Q: What does r²SCAN give for Mn2VGeN in I4/mcm (remark: doubtful)?
A: The volume is 12.6 Å³/atom.

Q: What does TM give for a neutral lanthanum-on-nickel antisite defect (site 3 of 3) in La2Ni4GaSi3 in #115 (supercell of 30 atoms)?
A: The density of states within about 0.4 eV of the Fermi level is 0.637 states/eV per atom.

Q: What does BEEF-vdW give for Mg4Cd4S2AsTe5 in #5 (two widely spaced dopants) (remark: doubtful: the moment doesn't fit the electron count, so bands are partly filled on this k-mesh)?
A: The net spin moment of the cell is 1.893 μB and the largest spin moment on one atom is 0.275 μB.

Task: estimate the Stillinger-Weber (force field) result for Hg3Zn2Te5 in C2.
Answer: bulk modulus 46 GPa